First-principles data

| formula | system | method | remark | result |
|---|---|---|---|---|
| amorphous gallium-zinc oxide (1:2 Ga:Zn) | O atom (neighbours Ga at 1.80 Å (which has 4 O), Zn at 1.88 Å (4 O), Zn at 1.93 Å (5 O)), melt-quench model no. 2, without defects, 1 eV smearing, energy calibration from the experimental ZnO peak position | r²SCAN with half a core hole | not checked against measurements; a learned potential made the glass | peak cross-section of the O K-edge absorption (the only peak) 1.28 Mb |
| amorphous In-Ga-Zn oxide (In:Ga:Zn = 3:1:1) | O atom (neighbours Zn at 1.96 Å (which has 4 O), Zn at 2.05 Å (4 O), In at 2.15 Å (6 O), In at 2.21 Å (6 O)), defect-free, quenched sample 5, 1 eV broadening, energy scale calibrated to ZnO's measured peak | LAK with a full core hole on r²SCAN geometries | not checked against measurements; a learned potential made the glass | peak cross-section of the O K-edge absorption (1st of 2 peaks) 1.01 Mb; peak cross-section of the O K-edge absorption (2nd of 2 peaks) 0.91 Mb |
| amorphous In-Ga-Zn oxide (In:Ga:Zn = 1:4:1) | O atom (neighbours Ga at 1.83 Å (which has 4 O), Ga at 1.87 Å (5 O), Ga at 1.97 Å (6 O)), defect-free, quenched sample 2, 1 eV broadening, energy scale calibrated to ZnO's measured peak | LAK with a full core hole on r²SCAN geometries | not checked against measurements; a learned potential made the glass | peak cross-section of the O K-edge absorption (1st of 4 peaks) 1.20 Mb; peak cross-section of the O K-edge absorption (2nd of 4 peaks) 0.68 Mb; peak cross-section of the O K-edge absorption (3rd of 4 peaks) 0.77 Mb; peak cross-section of the O K-edge absorption (4th of 4 peaks) 0.38 Mb |
| InGaZnO4 (amorphous, quench rate = 270 K/ps) | O atom (neighbours Zn at 1.89 Å (which has 4 O), Zn at 1.94 Å (4 O), Zn at 2.08 Å (5 O), In at 2.11 Å (6 O)), melt-quench model no. 7, without defects, 1 eV smearing, energy calibration from the experimental ZnO peak position | r²SCAN with a full core hole | not checked against measurements; a learned potential made the glass | peak cross-section of the O K-edge absorption (1st of 4 peaks) 0.90 Mb; peak cross-section of the O K-edge absorption (2nd of 4 peaks) 0.79 Mb; peak cross-section of the O K-edge absorption (3rd of 4 peaks) 1.00 Mb; peak cross-section of the O K-edge absorption (4th of 4 peaks) 0.49 Mb |